## 4H-silicon carbide, Sc incorporated on the Si sublattice, 4H polytype, charge 0, spin 1/2, on the quasi-cubic site of Si, about Cs symmetry, nucleus: C with 3 Si at 1.83 to 1.84 Å and 1 Sc at 2.11 Å, 3.57 Å from the atom with the most spin, mean of 2 alike
HSE06 hybrid DFT results
A(¹³C) principal value (smallest in magnitude): -1.33 MHz
¹³C hyperfine principal value A_2 (intermediate in magnitude): -1.69 MHz
principal ¹³C hyperfine coupling constant of largest magnitude: 10.2 MHz
part of the ¹³C hyperfine constant a_iso due to core-electron spin polarization: -4.21 MHz